compound & space group & experiment & theory & remark & formation energy [eV atom⁻¹] \\
\hline
ScInGaN$_3$ & P3m1, no. 156 & - & r²SCAN & - & -0.74 \\
GaAl$_2$BP$_4$ & Pm, no. 6 & - & r²SCAN+SOC & - & -0.48 \\
Hg$_3$Se$_2$Te & P3m1, no. 156 & - & PET-OMat-S (machine-learned potential) & - & -0.17 \\
Cd$_2$HgSe$_3$ & Cc, no. 9 & - & PBEsol & - & -0.44 \\
LaAlO$_3$ & P6$_3$/mmc, no. 194 & LaAlO3 (perovskite, R-3c): formation enthalpy = -1801.6 kJ/mol (298 K) & HSE06 & - & -3.17 \\
CsRbLi$_2$S$_2$ & P4mm, no. 99 & - & r²SCAN & - & -1.40 \\
Ru$_2$O$_3$ & Immm, no. 71 & - & r²SCAN & - & -0.72 \\
TiVP & Pmmn, no. 59 & - & MS-B86bl & doubtful: it includes the strain energy of another functional's geometry & -1.06 \\
Au$_2$SbCuIn$_2$ & P-4m2, no. 115 & - & SevenNet-l3i5 (machine-learned potential) & - & -0.04 \\
Ti$_8$Zn$_3$Pt & C2/m, no. 12 & - & PBEsol & - & -0.31 \\
LiO$_4$Cl & I-42m, no. 121 & LiO4Cl (Pnma): formation enthalpy = -381 kJ/mol (298.15 K) & RPA@r²SCAN & - & -0.52 \\
Ag$_2$Al$_2$SSe$_3$ & C2, no. 5 & - & PBEsol & - & -0.62 \\